Compound  Space group  System  expt.  Functional  Remark  Result
MoSi2-type AlAu2  -  -  AlAu2 (phase not stated): band gap 0 eV (metallic, no gap)  HSE06  -  calculated Eg 0.00 eV
Si2H2Cl4  P21/c  -  -  HSE06  doubtful  effective mass of electrons 1.68 m0
K2Au2HfTe4  C222  -  -  LAK  -  mean atomic volume 34.2 Å3/atom
monoclinic Ti2ZrPbO7  #11  -  -  PBEsol  -  calculated Eg 2.01 eV
Hf5Mn4Cu  P4/mmm  -  -  PBEsol  without LO-TO splitting  highest optical phonon frequency at Γ 221 cm^-1
W2C  Pnma  -  W2C (P-3m1): formation enthalpy -26.4 kJ/mol (298 K)  PET-OMat-S (machine-learned potential)  -  ΔHf -0.03 eV/atom
Lu2ZnPtO6  C2/m  on the lattice of La2ZnPtO6  -  MS2  -  calculated smallest valence-to-conduction band gap at the same k-point 1.915 eV
tetragonal Pd2Pt2Ba2As3  #119  on the lattice of Ba2Pt2Pd2P3  -  OFR2  doubtful  density of states within about 0.2 eV of the Fermi energy 0.401 states/eV per atom
orthorhombic copper cadmium germanium sulfide  -  +0.8% uniaxial strain along [001]  -  PBEsol  -  hole effective mass (harmonic mean over directions) 0.311 m0; strain energy per atom 0.419 meV atom⁻¹; uniaxial normal stress (compression negative) 0.947 GPa
orthorhombic Zn3STe2  #24  -  -  PET-OMat-S (machine-learned potential)  -  mean atomic volume 23.7 Å3/atom
tetragonal MgPt3  #139  -  -  PBEsol  -  lowest q = 0 optical phonon frequency ν_opt (minus sign if imaginary) 89.45 cm^-1
rhombohedral VGaMg2O6  #146  -  -  PBEsol  -  bulk elastic modulus 162 GPa